Calculated properties

According to binary-encounter-Bethe (BEB) theory on G0W0 levels//ωB97X-D3(BJ), gaseous PbO (name: lead monoxide) (remark: this method missed its lab check; too low, as an outer core shell is left out) has a peak total electron-impact ionisation cross-section of 6.40 Å².

At the r2SCAN level, S_Ir substitutional defect at the coincidence-site interface of IrAl(110) and Ta-terminated WC-structured TaN(0001) (1 solute per 1.14 nm², 9:16 surface unit cell match, twist angle 5.9°, TaN strain -0.4% and -4.2%) (remark: not checked against measurements; an idealized interface, with no sites tried inside the TaN; the host has moments that may be an artifact; the conductor would break within itself first) shows a free-surface segregation energy (substitutional, bulk IrAl reference, solute on the IrAl fracture face, negative = binding) of -3.68 eV.